Simulation summary

At the r2SCAN+rVV10 shifted to the HSE06 gap level, NH4(HCl)4Cl in I41/a, No. 88 shows a photon energy hν at the 1 per micron onset of direct absorption of 7.19 eV, a theoretical onset energy in excess of the band gap Eg of 0.23 eV, a photon energy hν at the 10 per micron onset of direct absorption of 7.85 eV, a direct contribution to the absorption coefficient at 589 nm of 0.00 per μm and an ideal solar cell efficiency η (thickness L = 0.5 μm, direct absorption) of 0.0 %.
According to r2SCAN+rVV10 shifted to the HSE06 gap, C11H9N5OS in P-1 has a photon energy hν at the 1 per micron onset of direct absorption of 4.29 eV, a theoretical onset energy in excess of the band gap Eg of 0.00 eV, a photon energy hν at the 10 per micron onset of direct absorption of 4.38 eV, a direct contribution to the absorption coefficient at 589 nm of 0.00 per μm and an ideal solar cell efficiency η (thickness L = 0.5 μm, direct absorption) of 0.0 %.
According to r2SCAN+U+rVV10 shifted to the HSE06 gap, CsHgMoCl6 in P312, No. 149 has a photon energy hν at the 1 per micron onset of direct absorption of 3.18 eV, a theoretical onset energy in excess of the band gap Eg of 0.20 eV, a photon energy hν at the 10 per micron onset of direct absorption of 3.32 eV, a direct contribution to the absorption coefficient at 589 nm of 0.00 per μm and an ideal solar cell efficiency η (thickness L = 0.5 μm, direct absorption) of 2.8 %.
According to r2SCAN+rVV10 shifted to the HSE06 gap, C8H24O4P2S in P42/nmc, No. 137 has a photon energy hν at the 1 per micron onset of direct absorption of 5.84 eV, a theoretical onset energy in excess of the band gap Eg of 0.04 eV, a photon energy hν at the 10 per micron onset of direct absorption of 7.98 eV, a direct contribution to the absorption coefficient at 589 nm of 0.00 per μm and an ideal solar cell efficiency η (thickness L = 0.5 μm, direct absorption) of 0.0 %.
According to r2SCAN shifted to the HSE06 gap, Al2Ge2O7 in C2/c, No. 15 has a photon energy hν at the 1 per micron onset of direct absorption of 5.84 eV, a theoretical onset energy in excess of the band gap Eg of 0.22 eV, a photon energy hν at the 10 per micron onset of direct absorption of 6.88 eV, a direct contribution to the absorption coefficient at 589 nm of 0.00 per μm and an ideal solar cell efficiency η (thickness L = 0.5 μm, direct absorption) of 0.0 %.
At the r2SCAN+rVV10 shifted to the HSE06 gap level, C10H18F6N4Si in P21/c, No. 14 shows a photon energy hν at the 1 per micron onset of direct absorption of 5.88 eV, a theoretical onset energy in excess of the band gap Eg of 0.06 eV, a photon energy hν at the 10 per micron onset of direct absorption of 5.94 eV, a direct contribution to the absorption coefficient at 589 nm of 0.00 per μm and an ideal solar cell efficiency η (thickness L = 0.5 μm, direct absorption) of 0.0 %.
According to r2SCAN+U shifted to the HSE06 gap, Li2MnFe(BO3)2 in Cc, No. 9 has a photon energy hν at the 1 per micron onset of direct absorption of 4.11 eV, a theoretical onset energy in excess of the band gap Eg of 0.28 eV, a photon energy hν at the 10 per micron onset of direct absorption of 5.36 eV, a direct contribution to the absorption coefficient at 589 nm of 0.00 per μm and an ideal solar cell efficiency η (thickness L = 0.5 μm, direct absorption) of 0.0 %.
At the r2SCAN+rVV10 shifted to the HSE06 gap level, RbPaH2Cl8 in P-1, No. 2 shows a photon energy hν at the 1 per micron onset of direct absorption of 4.56 eV, a theoretical onset energy in excess of the band gap Eg of 0.28 eV, a photon energy hν at the 10 per micron onset of direct absorption of 4.65 eV, a direct contribution to the absorption coefficient at 589 nm of 0.00 per μm and an ideal solar cell efficiency η (thickness L = 0.5 μm, direct absorption) of 0.0 %.
At the r2SCAN+rVV10 shifted to the HSE06 gap level, C12H14MgN4O10 in P-1, No. 2 shows a photon energy hν at the 1 per micron onset of direct absorption of 4.91 eV, a theoretical onset energy in excess of the band gap Eg of 0.21 eV, a photon energy hν at the 10 per micron onset of direct absorption of 4.98 eV, a direct contribution to the absorption coefficient at 589 nm of 0.00 per μm and an ideal solar cell efficiency η (thickness L = 0.5 μm, direct absorption) of 0.0 %.
At the r2SCAN shifted to the HSE06 gap level, Ca5(PO4)3Cl in P63/m shows a photon energy hν at the 1 per micron onset of direct absorption of 7.75 eV, a theoretical onset energy in excess of the band gap Eg of 0.59 eV, a photon energy hν at the 10 per micron onset of direct absorption of 8.28 eV, a direct contribution to the absorption coefficient at 589 nm of 0.00 per μm and an ideal solar cell efficiency η (thickness L = 0.5 μm, direct absorption) of 0.0 %.
At the r2SCAN+rVV10 shifted to the HSE06 gap level, SrNi(CN)4·5H2O in C2/m shows a photon energy hν at the 1 per micron onset of direct absorption of 3.77 eV, a theoretical onset energy in excess of the band gap Eg of 0.00 eV, a photon energy hν at the 10 per micron onset of direct absorption of 3.82 eV, a direct contribution to the absorption coefficient at 589 nm of 0.00 per μm and an ideal solar cell efficiency η (thickness L = 0.5 μm, direct absorption) of 0.3 %.
At the r2SCAN+rVV10 shifted to the HSE06 gap level, C8H4Br3N in P21/c, No. 14 shows a photon energy hν at the 1 per micron onset of direct absorption of 3.92 eV, a theoretical onset energy in excess of the band gap Eg of 0.06 eV, a photon energy hν at the 10 per micron onset of direct absorption of 3.92 eV, a direct contribution to the absorption coefficient at 589 nm of 0.00 per μm and an ideal solar cell efficiency η (thickness L = 0.5 μm, direct absorption) of 0.1 %.
According to r2SCAN shifted to the HSE06 gap, KCrH4 in P-1, No. 2 has a photon energy hν at the 1 per micron onset of direct absorption of 4.33 eV, a theoretical onset energy in excess of the band gap Eg of 0.08 eV, a photon energy hν at the 10 per micron onset of direct absorption of 4.39 eV, a direct contribution to the absorption coefficient at 589 nm of 0.00 per μm and an ideal solar cell efficiency η (thickness L = 0.5 μm, direct absorption) of 0.0 %.
According to r2SCAN shifted to the HSE06 gap, baddeleyite-type niobium(V) oxynitride has a photon energy hν at the 1 per micron onset of direct absorption of 3.03 eV, a theoretical onset energy in excess of the band gap Eg of 0.27 eV, a photon energy hν at the 10 per micron onset of direct absorption of 3.26 eV, a direct contribution to the absorption coefficient at 589 nm of 0.00 per μm and an ideal solar cell efficiency η (thickness L = 0.5 μm, direct absorption) of 4.4 %.
According to r2SCAN shifted to the HSE06 gap, neodymium(III) carbodiimide in C2/m, No. 12 (remark: 4f levels left out) has a photon energy hν at the 1 per micron onset of direct absorption of 3.69 eV, a theoretical onset energy in excess of the band gap Eg of 0.12 eV, a photon energy hν at the 10 per micron onset of direct absorption of 4.60 eV, a direct contribution to the absorption coefficient at 589 nm of 0.00 per μm and an ideal solar cell efficiency η (thickness L = 0.5 μm, direct absorption) of 0.6 %.
According to r2SCAN+rVV10 shifted to the HSE06 gap, TmOI in P4/nmm (remark: 4f levels left out) has a photon energy hν at the 1 per micron onset of direct absorption of 5.03 eV, a theoretical onset energy in excess of the band gap Eg of 0.76 eV, a photon energy hν at the 10 per micron onset of direct absorption of 5.30 eV, a direct contribution to the absorption coefficient at 589 nm of 0.00 per μm and an ideal solar cell efficiency η (thickness L = 0.5 μm, direct absorption) of 0.0 %.
According to r2SCAN shifted to the HSE06 gap, CsNaAc2O4 in Cmcm, No. 63 has a photon energy hν at the 1 per micron onset of direct absorption of 4.69 eV, a theoretical onset energy in excess of the band gap Eg of 0.38 eV, a photon energy hν at the 10 per micron onset of direct absorption of 5.22 eV, a direct contribution to the absorption coefficient at 589 nm of 0.00 per μm and an ideal solar cell efficiency η (thickness L = 0.5 μm, direct absorption) of 0.0 %.
At the r2SCAN+rVV10 shifted to the HSE06 gap level, Bi3OBr7 in P3m1, No. 156 shows a photon energy hν at the 1 per micron onset of direct absorption of 3.30 eV, a theoretical onset energy in excess of the band gap Eg of 0.55 eV, a photon energy hν at the 10 per micron onset of direct absorption of 3.52 eV, a direct contribution to the absorption coefficient at 589 nm of 0.00 per μm and an ideal solar cell efficiency η (thickness L = 0.5 μm, direct absorption) of 2.1 %.
At the r2SCAN+rVV10 shifted to the HSE06 gap level, Na2TbInCl6 in R3 (remark: 4f levels left out) shows a photon energy hν at the 1 per micron onset of direct absorption of 4.60 eV, a theoretical onset energy in excess of the band gap Eg of 0.00 eV, a photon energy hν at the 10 per micron onset of direct absorption of 4.72 eV, a direct contribution to the absorption coefficient at 589 nm of 0.00 per μm and an ideal solar cell efficiency η (thickness L = 0.5 μm, direct absorption) of 0.0 %.
At the r2SCAN+U shifted to the HSE06 gap level, KFe3(HAsO4)2(AsO4)2 in C2/c shows a photon energy hν at the 1 per micron onset of direct absorption of 4.03 eV, a theoretical onset energy in excess of the band gap Eg of 0.12 eV, a photon energy hν at the 10 per micron onset of direct absorption of 4.52 eV, a direct contribution to the absorption coefficient at 589 nm of 0.00 per μm and an ideal solar cell efficiency η (thickness L = 0.5 μm, direct absorption) of 0.0 %.
According to r2SCAN+U shifted to the HSE06 gap, CsV(SO4)2 in P-3, No. 147 has a photon energy hν at the 1 per micron onset of direct absorption of 3.47 eV, a theoretical onset energy in excess of the band gap Eg of 0.24 eV, a photon energy hν at the 10 per micron onset of direct absorption of 5.03 eV, a direct contribution to the absorption coefficient at 589 nm of 0.00 per μm and an ideal solar cell efficiency η (thickness L = 0.5 μm, direct absorption) of 1.0 %.
At the r2SCAN+rVV10 shifted to the HSE06 gap level, CsKCu2I4 in I222, No. 23 shows a photon energy hν at the 1 per micron onset of direct absorption of 3.82 eV, a theoretical onset energy in excess of the band gap Eg of 0.10 eV, a photon energy hν at the 10 per micron onset of direct absorption of 3.89 eV, a direct contribution to the absorption coefficient at 589 nm of 0.00 per μm and an ideal solar cell efficiency η (thickness L = 0.5 μm, direct absorption) of 0.2 %.
According to r2SCAN shifted to the HSE06 gap, Nd(SO4)Cl in P21/c, No. 14 (remark: 4f levels left out) has a photon energy hν at the 1 per micron onset of direct absorption of 6.72 eV, a theoretical onset energy in excess of the band gap Eg of 0.46 eV, a photon energy hν at the 10 per micron onset of direct absorption of 7.04 eV, a direct contribution to the absorption coefficient at 589 nm of 0.00 per μm and an ideal solar cell efficiency η (thickness L = 0.5 μm, direct absorption) of 0.0 %.
According to r2SCAN shifted to the HSE06 gap, Ba2AlTeO6 in R-3m, No. 166 has a photon energy hν at the 1 per micron onset of direct absorption of 4.06 eV, a theoretical onset energy in excess of the band gap Eg of 0.48 eV, a photon energy hν at the 10 per micron onset of direct absorption of 4.79 eV, a direct contribution to the absorption coefficient at 589 nm of 0.00 per μm and an ideal solar cell efficiency η (thickness L = 0.5 μm, direct absorption) of 0.0 %.